DFT results

Co$_3$Rh$_2$ in I4/mmm, #139 was studied in SevenNet-0 (machine-learned potential), where its elastic tensor component C$_{44}$ equals 106.4 GPa, its ν$_{VRH}$ equals 0.369, its aggregate compressional wave velocity V$_P$ equals 5.574 km/s, its aggregate shear-wave velocity V$_S$ equals 2.542 km/s and its θ$_D$ from elastic constants equals 370.7 K.
The (11$\bar{2}$0) face of CGaZr$_2$ in R3m, #160 (4.9 Å thick) was studied in r²SCAN, where its work function Φ equals 3.3 eV.
A neutral vacancy on the palladium sublattice (site 3 of 3) in Mg$_6$Pd$_5$Sn in C2/m, #12 (24 atoms per supercell, pure elements as reference) was studied in DFT-LDA (remark: doubtful: it includes the strain energy of another functional's geometry), where its ΔE$_f$ equals 1.6 eV.
Mn3FeAu8Zn4 in Pm-3m was studied in GGA-PBEsol, where its ΔE$_f$ equals -0.1 eV/atom.
Within TM, a neutral vacancy on the aluminum sublattice in AlIn$_2$Sc$_3$ in P4/mmm, #123 (24-site supercell) is found to have a D(E) averaged from about 0.4 eV below to about 0.4 eV above E$_F$ of 0.861 states/eV per atom.
Within GGA-PBEsol, a neutral iron antisite on the chromium site in Cr$_2$FeGaN in P4/mmm, #123 (30-site supercell) (remark: doubtful) is found to have a D(E) averaged from about 0.4 eV below to about 0.4 eV above E$_F$ of 0.907 states/eV per atom, a spin polarisation in the vicinity of the Fermi level of -10.01 %, a total spin magnetic moment of the cell of 9.984 μ_B and a maximum spin magnetic moment on a single atom of 1.307 μ_B.
A neutral phosphorus antisite on the antimony site (next to 1 Al and 3 In) in ordered In$_{0.5}$Al$_{0.5}$P$_{0.625}$Sb$_{0.375}$ in Pm, #6 (64-site supercell) was studied in r²SCAN, where its mean outward relaxation of the nearest neighbours around the defect equals -0.201 angstrom and its greatest distance moved by any host atom equals 0.207 angstrom.
Within HSE, Al$_3$Au$_2$Hf$_2$IrZr in Amm2, #38 is found to have a D(E) averaged from about 0.4 eV below to about 0.4 eV above E$_F$ of 0.403 states/eV per atom.
Within r²SCAN, the (1 0 0) face of Co$_3$B (tricobalt boride) in Pnma, #62 (10.2 Å thick) is found to have a ⟨d$_{NN}$⟩ of 2.006 angstrom, a separation of the film's two opposite outermost atomic planes of 9.521 angstrom and a minimum nearest-neighbour distance of 1.907 angstrom.
Within TASK, AgCdCuGeSTe$_3$ in P1, #1 is found to have a computed band gap of 0.6 eV.
Within r2SCAN+SOC, In substituting for Al in SrNi3Al2 in P6/mmm (1 in 12) is found to have a substitutional energy of 0.8 eV.
Within DFT-LDA, a platinum substitutional on silicon (6-fold site) in benitoite-type BaO$_9$Si$_4$ (on 1 of 8 sublattice sites) is found to have a computed largest spacing between adjacent energy levels near the Fermi level of 2.943 eV and a computed occupied-unoccupied gap of 2.943 eV.
Within GGA-PBEsol, a neutral Ag vacancy in AgGa7 in Fm-3m (32-atom cell) is found to have a mean outward relaxation of the nearest neighbours around the defect of -0.056 angstrom and a greatest distance moved by any host atom of 0.056 angstrom.
Within r²SCAN, the (1 0 0) face of Cu$_2$Ge$_3$O$_8$ in C2/m, #12 (4.8 Å thick) (remark: not the ground state) is found to have an EA of 6.0 eV.
Within PBEsol+DMFT, neutral interstitial helium in double perovskite Ca$_2$FeO$_6$Sb (40-site supercell) (remark: not the ground state) is found to have a highest long-lived on-site d-electron moment in the paramagnetic (PM) phase of 4.703 μ_B and a maximum instantaneous local moment of a d shell of 4.731 μ_B.
Within r2SCAN+SOC, ordered Hf$_{0.5}$Zr$_{0.5}$V$_2$ in F$\bar{4}$3m, #216 is found to have a D(E) averaged from about 0.4 eV below to about 0.4 eV above E$_F$ of 1.990 states/eV per atom.
ordered Ga$_{0.6}$Al$_{0.4}$P$_{0.8}$Sb$_{0.2}$ in Imm2, #44 was studied in r²SCAN, where its lattice parameter a equals 3.960 angstrom, its unit-cell edge length b equals 3.963 angstrom, its length of lattice vector c equals 27.97 angstrom, its volumetric mass density equals 3.850 g/cc, its ⟨d$_{NN}$⟩ equals 2.405 angstrom and its minimum nearest-neighbour distance equals 2.385 angstrom.
Within AM05, an aluminum substitutional on silicon (4-fold site) in RuSi$_3$Sr in I4mm, #107 (on 1 of 27 sublattice sites) is found to have a D(E) averaged from about 0.4 eV below to about 0.4 eV above E$_F$ of 0.502 states/eV per atom.
AuC$_2$Hf$_4$P in P$\bar{6}$m2, #187 was studied in GGA-PBEsol, where its frequency of the lowest Γ-point optical mode (negative values denote imaginary frequencies) equals 60.05 cm⁻¹.
As measured, bulk CuGaSe2 (I-42d) has a band gap of 1.68 eV (bulk). Within GGA-PBEsol, the (1 1 0) face of chalcopyrite copper gallium selenide in I$\bar{4}$2d, #122 (4.0 Å thick) is found to have a computed lowest direct bandgap of 1.891 eV.
In$_2$Pd$_4$Ti$_3$ in P$\bar{3}$m1, #164 was studied in r2SCAN+D3(BJ), where its cell volume per atom equals 16 Å^3/atom.
Co$_3$Fe$_3$Pd in I4mm, #107 was studied in GGA-PBEsol, where its D(E) averaged from about 0.4 eV below to about 0.4 eV above E$_F$ equals 0.907 states/eV per atom, its spin polarisation in the vicinity of the Fermi level equals -49.92 % and its maximum spin magnetic moment on a single atom equals 2.794 μ_B.
The (010) surface of WVO4 in Pbcn (16.6 Å film) was studied in GGA-PBEsol (remark: not the ground state), where its D(E) averaged from about 0.2 eV below to about 0.2 eV above E$_F$ equals 0.448 states/eV per atom, its spin polarisation in the vicinity of the Fermi level equals 33.27 % and its maximum spin magnetic moment on a single atom equals 1.794 μ_B.
Within PET-MAD-S 1.6+D3(BJ) (machine-learned potential), AlClS in P3m1, #156 is found to have an elastic tensor component C$_{44}$ of 6.46 GPa and a ν$_{VRH}$ of 0.275.